According to DFT (r2SCAN), CrAu5 (space group Amm2) has an absolute local spin moment on Cr including SOC of 3.74 μ_B.